First-principles data

Q: What does DFT (LDA) give for the (110) face of ordered Ta1.5Nb0.5Mn (#123) (thickness t = 8.7 Å) (remark: doubtful: it includes the strain energy of another functional's geometry)?
A: The γ_surf is 3.15 J m-2.

Q: What does BEEF-vdW give for the (010) face of Co3IrRu (#44) (thickness t = 5.3 Å) (remark: doubtful: it includes the strain energy of another functional's geometry)?
A: The γ_surf is 2.69 J m-2.

Q: What does DFT (LDA) give for the (110) face of GaCoTaLi (#216) (thickness t = 10.3 Å) (remark: doubtful: it includes the strain energy of another functional's geometry)?
A: The γ_surf is 2.51 J m-2.

Task: estimate the mBEEF result for the (100) surface of Mg2Ga2Al3 (C2/m) (4.7 Å film) (remark: doubtful: it includes the strain energy of another functional's geometry).
Answer: γ_surf 0.83 J m-2

Q: What does PET-OMat-S (machine-learned potential) give for the (110) face of Al2NiRh (#225) (thickness t = 12.4 Å)?
A: The γ_surf is 1.45 J m-2.

Q: What does DFT (r2SCAN) give for the (110) face of Ni4PdSc5 (#123) (thickness t = 6.7 Å)?
A: The γ_surf is 1.41 J m-2.

Q: What does hybrid DFT (HSE06) give for the (110) face of Pd3Fr2Te4 (#69) (thickness t = 11.9 Å) (remark: doubtful: it includes the strain energy of another functional's geometry)?
A: The γ_surf is 0.50 J m-2.

Q: What does DFT (r2SCAN) give for the (11-20) surface of MgCd3S2Se2 (R3m) (6.3 Å film)?
A: The γ_surf is 0.46 J m-2.

Task: estimate the SevenNet-0 (machine-learned potential) result for the (010) face of Ni5As2 (#72) (thickness t = 11.2 Å).
Answer: γ_surf 1.48 J m-2

Q: What does vdW-DF3-opt1 give for the (100) face of ordered Cd0.8Zn0.2S0.2Te0.8 (#44) (thickness t = 6.7 Å) (remark: doubtful: it includes the strain energy of another functional's geometry)?
A: The γ_surf is 0.39 J m-2.

Task: estimate the DFT-PBEsol result for the (110) face of NaCl-type ScSe (thickness t = 3.8 Å).
Answer: γ_surf 0.91 J m-2

Task: estimate the MACE-MPA-0 (machine-learned potential) result for the (010) face of Cu2USr2S5 (#12) (thickness t = 3.9 Å).
Answer: γ_surf 0.53 J m-2

Q: What does hybrid DFT (HSE06) give for the (010) surface of KTlO (C2/m) (3.6 Å film)?
A: The γ_surf is 0.26 J m-2.

Q: What does SevenNet-l3i5 (machine-learned potential) give for the (11-20) face of PdTe (#160) (thickness t = 11.0 Å)?
A: The γ_surf is 0.28 J m-2.

Q: What does DFT (LDA) give for the (100) face of Cd2OSe (#36) (thickness t = 7.5 Å) (remark: doubtful: it includes the strain energy of another functional's geometry)?
A: The γ_surf is 0.58 J m-2.

Q: What does SevenNet-l3i5 (machine-learned potential) give for the (010) face of ordered Ga0.75Al0.25As0.5Sb0.5 (#8) (thickness t = 8.4 Å)?
A: The γ_surf is 0.46 J m-2.

Q: What does DFT-PBEsol give for the (001) surface of NdSbTe (P4/nmm) (9.2 Å film) (remark: doubtful)?
A: The γ_surf is 0.42 J m-2.

Q: What does WC give for the (110) face of Al2RhTa (#123) (thickness t = 16.5 Å) (remark: doubtful: it includes the strain energy of another functional's geometry)?
A: The γ_surf is 2.15 J m-2.

Task: estimate the DFT (r2SCAN) result for the (010) face of Cd2Rb2OSe2 (#12) (thickness t = 10.6 Å).
Answer: γ_surf 0.46 J m-2

Task: estimate the DFT (LDA) result for the (100) face of V5Ti (#65) (thickness t = 4.3 Å) (remark: doubtful: it includes the strain energy of another functional's geometry).
Answer: γ_surf 2.63 J m-2

Task: estimate the DFT (r2SCAN) result for the (010) face of NbYO4 (#13) (thickness t = 10.8 Å).
Answer: γ_surf 1.45 J m-2

Task: estimate the DFT (r2SCAN) result for the (11-20) face of ordered In0.25Ga0.75P0.25As0.75 (#160) (thickness t = 4.0 Å).
Answer: γ_surf 0.52 J m-2

Q: What does r2SCAN+SOC give for the (100) surface of CeRuSi3 (I4mm) (8.3 Å film) (remark: doubtful: it includes the strain energy of another functional's geometry)?
A: The γ_surf is 1.49 J m-2.

Task: estimate the vdW-DF3-opt2 result for the (010) face of In6Mg5Sr (#65) (thickness t = 21.2 Å) (remark: doubtful: it includes the strain energy of another functional's geometry).
Answer: γ_surf 0.73 J m-2